Calculated properties

formula & case & method & remark & result \\
\hline
amorphous Al$_{2}$O$_{3}$ with 7.2 OH/nm² & reaction Mo(CO)6 → Mo(CO)5* + CO at a full inhibitor layer of (dimethylamino)trimethylsilane (bound by SiMe3(NMe2) + H* → SiC3H9* + C2H7N; 2.7 per nm²), less one molecule per cell,, surface cell area 1.11 nm², p = 10 Pa & transition-state theory on ωB97M-V//r²SCAN+rVV10 & not checked against measurements; one patch of a glass that a learned potential made; the slab has a lower form; with estimated vibrations & Arrhenius activation energy of the reaction from the adsorbed state at 250 °C 1.29 eV; log10 of the forward rate constant from the adsorbed state (s⁻¹) at 250 °C -1.0; log10(k_−1/s⁻¹) for the reverse step at 250 °C 3.5; log10 of the reactive sticking coefficient at 250 °C -11.3 \\
adlayer of acac on the Al/Rh-terminated RhAl(110) surface & 1.77 nm² cell, acac: acetylacetonate & RPBE//rev-vdW-DF2 & not checked against measurements & mean formation energy per adsorbate at 4.0 per nm², referenced to CH$_{4}$(g), H$_{2}$O(g) and H$_{2}$(g) 6.87 eV; mean formation energy per adsorbate at 4.5 per nm², referenced to CH$_{4}$(g), H$_{2}$O(g) and H$_{2}$(g) 7.01 eV \\